First-principles data

Compound & Case & Functional & Remark & Lowest segregation energy, referenced to a substitutional site in bulk CoSi (negative values favour segregation) [eV] \\
\hline
Cl substituting for Si at the coincidence interface of B20 CoSi(001) with two sheets of graphene & one solute atom per 0.77 nm², matched at 4:15 surface cells, rotated by 15°, graphene strained by 0.8% and -3% & r²SCAN+rVV10 & not checked against measurements; an idealized interface, with no sites tried inside the graphene; r2SCAN probably overstates its magnetism; may not be fully relaxed; the host has moments that may be an artifact; the interface was relaxed in a higher electronic state; the solute relaxes over 1 Å off that site & -4.46 \\
interfacial S replacing Si in the CSL-matched interface of bcc Ta(110) with B20 CoSi(001) & one impurity atom per 1.15 nm², near-coincidence match of 6:15 surface cells, in-plane rotation 1°, misfit accommodated by straining the tantalum 2.7% and -3.2% & DFT-PBEsol & not checked against measurements; an idealized interface, with no sites tried inside the Ta; the interface was relaxed in a higher electronic state & -1.43 \\